Crystal & Space group & System & Functional & Remark & Result \\
\hline
surface reaction AlI$_{3}$* + CuI* ⟶ AlI$_{4}$* + Cu* on the Al-terminated (001) slab of θ-phase CuAl$_{2}$ & - & - & harmonic transition-state theory on r²SCAN+rVV10//rev-vdW-DF2 & the same calculation in rev-vdW-DF2 missed its lab check on barriers; further bonds break past the saddle & log10 of the forward rate constant in site⁻¹ s⁻¹ at 200 °C and unit coverages 0.2; log10 of the forward rate constant in site⁻¹ s⁻¹ at 300 °C and unit coverages 2.4; log10 of the forward rate constant in site⁻¹ s⁻¹ at 400 °C and unit coverages 3.9 \\
gas-phase reaction Rh(allyl)3 + H2 → Rh(allyl)2H + propene & - & - & PBE0-D3(BJ) & - & magnitude of the imaginary vibrational frequency at the first-order saddle point 986 cm⁻¹; length of the cleaving H-H bond at the saddle point 1.070 Å; d$_{TS}$(Rh-C), breaking bond 2.276 Å; r‡(C···H), forming 1.557 Å; r‡(Rh···H), forming 1.651 Å \\
elementary step SiCl$_{2}$N(CH$_{3}$)$_{2}$* + * → N(CH$_{3}$)$_{2}$* + SiCl$_{2}$* on Si-terminated NiSi$_{2}$(111) & - & - & harmonic transition-state theory on rev-vdW-DF2 & this method missed its lab check on barriers & log10 of the forward rate constant in s⁻¹ at 200 °C 6.9; log10 of the forward rate constant in s⁻¹ at 300 °C 7.7; log10 of the forward rate constant in s⁻¹ at 400 °C 8.3; log10 of the reverse rate coefficient in s⁻¹ per surface site at 300 °C, for unit coverages of the reacting species 8.3 \\
gaseous WF4(OH)⁺ & - & singlet, cation of: tetrafluoro(hydroxo)tungsten & ωB97X-D3(BJ) & - & zero point energy (ZPE) 0.606 eV; lowest harmonic vibrational frequency 22 cm⁻¹; highest harmonic frequency 3750 cm⁻¹ \\
the gas-phase reaction Si(vinyl)(NMe2)3 → SiH(NMe2)3 + C2H2 & - & - & ωB97M(2)//PBE0-D3(BJ) & not checked against measurements & enthalpy of reaction at 298 K 179.6 kJ mol⁻¹ \\
the gas-phase insertion SiHCl3 + SiCl2 → SiHCl2SiCl3 & - & - & CCSD(T)//ωB97X-D3(BJ) & the same calculation in ωB97M-V missed its lab check on activation energies & Δ‡H at 298 K (singlet PES, referenced to separated reactants) 56.4 kJ mol⁻¹ \\
amorphous HfO2 with 6.7 OH per nm² & - & reaction O-H* + Ru(EtCp)2 → O-Ru(EtCp)* + EtCpH (Ru(EtCp)2 = bis(ethylcyclopentadienyl)ruthenium) at a full inhibitor layer of acetylacetone (enol) (bound by Hacac + OH* → C5H7O2* + H2O; 3.3 per nm²), less one molecule per cell,, 1.19 nm² cell, gas at 10 Pa & transition-state theory on r²SCAN+rVV10 & not checked against measurements; a higher saddle may lie on the way; crowded by its periodic images; from a constrained structure, not a true saddle; one patch of a glass that a learned potential made; with estimated vibrations & Arrhenius E$_{a}$ of the reaction from the adsorbed state at 250 °C 3.02 eV; log10 A (s⁻¹), reaction from the adsorbed state, 250 °C 12.5; log10 of the first-order rate constant for reaction of the adsorbed species, in s⁻¹, at 250 °C -16.6 \\
amorphous InGaZnO_x (In/Ga/Zn molar ratio 3/1/1) & - & Zn atom (bonded to 4 O; 2.71 Å from the defect) at an O vacancy (charge +2; the missing O was bonded to 2 In and 2 Zn; nearest metals Zn at 2.2 Å, In at 2.4 Å, In at 2.5 Å, Zn at 2.7 Å and Ga at 3.4 Å) & r2SCAN & not checked against measurements; a learned potential made the glass; without the cell's charged background, about 0.2 eV higher per unit of positive charge; with the core hole its sign may differ & initial-state Zn 1s core-level binding energy shift relative to the Zn average in the defect-free film 0.47 eV; initial-state Zn 1s core-level binding energy shift relative to the same atom in the defect-free structure 0.20 eV \\
polar orthorhombic (Pca21) Hf0.5Zr0.5O2 with Y on 6.25% of the cation sites, Ga on 6.25% of the cation sites and compensating vacancies on 3.12% of the O sites & - & stress-free, one quasi-random Hf14Zr14Y2Ga2O62 cell, single domain, axis 1 the long one and 3 along the polarization as counted from fluorite & r²SCAN+rVV10 & - & clamped-ion e33 0.53 C/m²; e33, ionic part -1.63 C/m²; clamped-ion elastic constant C33 430 GPa \\
TiAl$_{3}$ (titanium trialuminide) & I4/mmm & V_Ti–Cl complex, 3 Ti and 9 Al neighbouring Cl, after migration of one Al from its own sublattice to that of Ti & r2SCAN & not checked against measurements & interstitial Cl–vacancy binding energy without zero-point correction (positive = attractive) 3.30 eV; interstitial Cl–vacancy binding energy including zero-point energy (positive = attractive) 3.32 eV \\
gaseous Zn(NH2) & - & name: amidozinc & binary-encounter-Bethe (BEB) theory on Hartree-Fock orbitals with an ωB97M-V threshold & not checked against measurements & electron-impact total ionization cross section (TICS) at 10 eV 0.318 Å²; electron-impact total ionization cross section (TICS) at 12 eV 0.804 Å²; electron-impact total ionization cross section (TICS) at 15 eV 1.55 Å²; electron-impact total ionization cross section (TICS) at 20 eV 2.68 Å²; electron-impact total ionization cross section (TICS) at 30 eV 4.23 Å²; electron-impact total ionization cross section (TICS) at 50 eV 5.53 Å² \\
the aqueous oxidation of the Si-Si bond of SiHF-Si on an edge of a ten-atom cage cut from silicon and capped with H, as on a (100) face (a cluster model of silicon) by peracetic acid & - & 3 further explicit waters, etchant at 1 mol/L, multistep oxidation & r²SCAN-D4/SMD//B3LYP-D4 & this method missed its lab check; a structure keeps a stray imaginary mode & activation free energy at 25 °C (largest rise from the reactants or any earlier minimum) 28.4 kJ mol⁻¹; log10(k$_{Eyring}$/s⁻¹) per bond at 25 °C with 1 mol/L etchant 7.8 \\